Relaxed structures from a DFT study of a free-standing (010) film of 3 cation layers cut from polar orthorhombic (Pca21) HfO2; polar axis c, bare

They can include metastable forms, forms that only their symmetry keeps from distorting, and reference structures, such as a clean host or a free molecule. Many lattices were held, and may come from another functional. Learned potentials proposed many of the starting structures, and made any amorphous part.

A film (6 Hf and 12 O atoms), relaxed in r2SCAN+rVV10:
18
Lattice="5.0381 0 0 0 5.2247 0 0 0 21.2" pbc="T T F"
O 4.471 0.788 7.015
O 1.918 1.849 7.144
Hf 1.056 0.313 8.054
Hf 3.632 2.241 8.054
O 4.895 3.8 8.842
O 2.411 4.048 8.935
O 4.971 1.286 9.429
O 2.483 1.295 9.533
Hf 1.201 2.846 10.206
Hf 3.63 5.005 10.463
O 0.412 4.463 11.253
O 2.925 3.333 11.438
O 0.523 1.774 11.797
O 3.028 0.638 12.314
Hf 1.13 0.116 12.959
Hf 4.244 2.47 13.027
O 0.507 3.701 13.816
O 4.988 1.101 14.185
